Calculated properties

crystal	symmetry	case	theory	remark	result
CsCdBi	P4/nmm	+1.8% shear strain between [100] and [001]	DFT (LDA)	-	density of electronic states g(E) within roughly 0.2 eV on either side of the Fermi level 0.119 states/eV per atom; strain energy per atom 0.167 meV atom⁻¹; shear stress component 0.088 GPa
Zr$_3$ScAg$_4$	I4mm, No. 107	-	SOGGA11	-	density of electronic states g(E) within roughly 0.2 eV on either side of the Fermi level 0.654 states/eV per atom
Co2FeSn	P4/mmm	-	r²SCAN+SOC	-	density of electronic states g(E) within roughly 0.2 eV on either side of the Fermi level 0.239 states/eV per atom; maximum local spin moment 3.163 μ_B; maximum magnitude of the site-projected orbital moment 0.050 μ_B
ZnPdAu6	I4/mmm	on the lattice of CdPdAu6	DFT-PBEsol	doubtful	density of electronic states g(E) within roughly 0.2 eV on either side of the Fermi level 0.330 states/eV per atom
Ag$_2$SnSb	Fm$\bar{3}$m, No. 225	-	DFT-PBEsol	-	density of electronic states g(E) within roughly 0.2 eV on either side of the Fermi level 0.329 states/eV per atom; mean carrier speed at the Fermi energy 11.65 10⁵ m/s
LuAuF$_6$	R$\bar{3}$, No. 148	-	WC	doubtful: it relaxed to a cell whose proportions differ from the given one's by over 8%	density of electronic states g(E) within roughly 0.2 eV on either side of the Fermi level 1.086 states/eV per atom; stiffness matrix element C11 -8.06 GPa; stiffness matrix element C12 37.58 GPa; stiffness matrix element C13 19.47 GPa; stiffness matrix element C33 48.52 GPa; stiffness matrix element C44 -143.6 GPa
Ti2Ir	I4/mcm	on the lattice of Zr2Ir	DFT-r2SCAN	-	density of electronic states g(E) within roughly 0.2 eV on either side of the Fermi level 1.139 states/eV per atom
RhNiCu$_2$	Fm$\bar{3}$m, No. 225	-	DFT-PBEsol	-	density of electronic states g(E) within roughly 0.2 eV on either side of the Fermi level 1.391 states/eV per atom; mean carrier speed at the Fermi energy 1.803 10⁵ m/s; spin polarization around the Fermi energy -64.37 %; stiffness matrix element C11 196.0 GPa; stiffness matrix element C12 209.8 GPa; stiffness matrix element C44 122.5 GPa